Computed values

C6H8O4 (space group P1), at 4 GPa
functional: HSE06+D3(BJ)
computed E_g (direct): 4.864 eV

Ti4PtS10 (space group C2/m), +2% biaxial strain parallel to (001)
functional: rev-vdW-DF2
average volume per atom: 19.3 Å³ per atom

Al2Ga5N4As3 (space group Imm2)
functional: GAM
electronic DOS in a window of about ±0.4 eV centered on the Fermi energy: 0.124 states/eV per atom

CrTa4NbC6 (space group P2/m)
functional: PBEsol
aggregate compressional wave velocity V_P: 6.980 km s⁻¹
polycrystalline shear wave velocity: 4.154 km s⁻¹
Debye temperature (elastic): 623.0 K

HfZrMo4O16 (space group C2), at 5 GPa
functional: r2SCAN
m_h* (harmonic average over directions): 1.908 mₑ

Ti3Nb3Pt2 (space group Pmm2)
functional: r2SCAN+SOC
electronic DOS in a window of about ±0.2 eV centered on the Fermi energy: 0.620 states/eV per atom

CdPdPtGe2 (space group I-4m2)
functional: HSE12
electronic DOS in a window of about ±0.2 eV centered on the Fermi energy: 0.268 states/eV per atom

LaRu2Si (space group Cmcm)
functional: PET-MAD-S 1.6 (machine-learned potential)
remark: without LO-TO splitting
top zone-centre optical mode: 343 cm-1

Ca4SbAsBr2 (space group I-4m2)
functional: r2SCAN0
computed E_g (direct): 3.047 eV

InSbS2 (space group P2/m)
functional: r2SCAN
remark: doubtful: it includes the strain energy of another functional's geometry
E_f: -0.46 eV atom⁻¹

KLaBr4 (space group P4/mmm)
functional: PBEsol
E_f: -2.06 eV atom⁻¹

TiCoIrCu (space group P4222), on the lattice of TiCoIrAl
functional: N12
computed band gap E_g: 0.00 eV